Cl4CoTl (space group P-1); HSE06; calculated band gap: 1.83 eV
erbium trichloride (ErCl3) (space group C2/m); r²SCAN+rVV10; elastic constant (C46): -1.0 GPa
Cu2SiTe3 (space group Imm2); HSE06; calculated band gap: 0.00 eV
Ba2MgSn6 (space group P-3m1); r2SCAN; bulk modulus: 40 GPa
AlInMnS4 (space group I-4); r2SCAN; field gradient Vzz (S): -7.95 ×10²¹ V/m²; field gradient's asymmetry (S): 0.84; quadrupole coupling size (S): 13.3 MHz; highest NQR line (S): 7.42 MHz
CaSbF5 (space group Pbcm); r2SCAN; mean Bader charge (Ca): 1.73 e; mean Bader charge (Sb): 2.24 e; mean Bader charge (F): -0.79 e
Ga4Mg3Zn2 (space group C2/m); r2SCAN; formation energy: -0.12 eV/atom
ClCuIO2Sr2 (space group I4mm); r²SCAN+rVV10; energy above hull: 9 meV/atom; cohesive energy: 4.58 eV/atom; density: 5.10 g/cm³; formation energy with spin-orbit coupling: -2.218 eV/atom
Li4O5Te (space group P-1); r2SCAN; elastic constant (C11): 204 GPa; elastic constant (C12): 21.0 GPa; elastic constant (C13): 35.7 GPa; elastic constant (C22): 174 GPa; elastic constant (C23): 40.5 GPa; elastic constant (C33): 200 GPa
MgO4PdZn (space group Imma); r2SCAN; elastic constant (C11): 235 GPa; elastic constant (C12): 91.4 GPa; elastic constant (C13): 122 GPa; elastic constant (C22): 317 GPa; elastic constant (C23): 132 GPa; elastic constant (C33): 217 GPa
CuAu-ordered GaInP2 (space group P-4m2); r2SCAN; electrons per atom (filled shells, In 5s): 1.0; band centre from the valence band top (filled shells, In 5s): -6.09 eV; electrons per atom (filled shells, In 5p): 1.7; electrons per atom (filled shells, Ga 4s): 1.0; band centre from the valence band top (filled shells, Ga 4s): -7.19 eV; electrons per atom (filled shells, Ga 4p): 1.8
HgInAsSe (space group R3m); HSE06 with spin–orbit coupling; hole mass in the heaviest direction: 0.87 m_e; hole density of states mass: 0.32 m_e; effective density of valence states at 300 K: 4.5e+18 per cm³
MgPPd3 (space group P2_1/c); r2SCAN; nearest neighbours (Pd–P): 2.31 Å; nearest neighbours (Mg–Pd): 2.67 Å
CsKAsP2 (space group Fmmm); r²SCAN+rVV10; electron density of states mass: 0.51 m_e; effective density of conduction states at 300 K: 9e+18 per cm³; distance to the next conduction band: 0.35 eV; hole mass: 1.0 m_e; hole density of states mass: 1.2 m_e; effective density of valence states at 300 K: 3.3e+19 per cm³
AgZn5 (space group P-62m); r2SCAN; formation energy: -0.03 eV/atom
CaCuAu4 (space group C2/m); r2SCAN; mean interband ε2 from 800 to 2500 nm: 41